Simulation summary

- BaFeSn2O6 [P4/mmm]: GGA-PBE near-Fermi-level density of states (DOS, window half-width ≈ 0.2 eV) 0.363 states/eV per atom, spin polarisation in the vicinity of the Fermi level -99.96 %, maximum spin magnetic moment on a single atom 3.590 μB
- tetragonal gallium aluminum phosphide Ga2AlP3 [No. 119], -1.5% biaxial strain in the (001) plane: HSE06@PBE calculated VBM–CBM gap 2.13 eV
- perovskite mercury titanate [No. 167], +2% uniaxial strain along [1-100]: GGA-PBE (remark: doubtful) directional harmonic mean hole mass ⟨1/mh*⟩⁻¹ 4.086 m_0
- cubic perovskite rubidium lead bromide: r²SCAN mean atomic volume 41.3 Å³ per atom
- monoclinic niobium molybdenum nitride NbMo3N4 [No. 12]: GGA-PBE unit cell dimension a 12.49 angstrom, cell parameter along the b axis 2.876 angstrom, c lattice constant 9.978 angstrom, density ρ 8.829 g cm⁻³, mean nearest-neighbour distance 2.176 angstrom, lattice angle β of the conventional cell 113.6 deg
- monoclinic Hf2ZrSe5Te [No. 8]: PBE+D3(BJ) minimum first-shell distance around Se 2.636 angstrom, distance from Se to its farthest first-shell neighbor 2.709 angstrom
- WMo3S8 [P-6m2]: PBE+D3(BJ) unit cell dimension a 3.149 angstrom, c lattice constant 24.16 angstrom, density ρ 5.827 g cm⁻³, mean nearest-neighbour distance 2.401 angstrom, minimum first-shell distance around Mo 2.399 angstrom, distance from Mo to its farthest first-shell neighbor 2.400 angstrom
- InGa3Se3S [P3m1], +1% uniaxial strain along [0001]: r2SCAN+rVV10 conduction-band effective mass 0.16 m_0